DFT results

Crystal & Symmetry & Theory & Result \\
\hline
Cl12 Cs1 Ga3 Te8 & No. 155 & r2SCAN+rVV10 & density 3.53 g/cm³; energy above competing phases 36 meV/atom; cohesive energy 2.89 eV/atom \\
N1 Sc1 Zr1 & No. 186 & DFT-r2SCAN & energy of formation -1.42 eV/atom \\
O5 Rh1 Sr2 & No. 19 & DFT-r2SCAN & density 5.53 g/cm³; energy above competing phases 4 meV/atom; cohesive energy 4.84 eV/atom \\
AlSn3Sb3 & P-3m1 & r2SCAN+rVV10 & energy of formation -0.05 eV/atom \\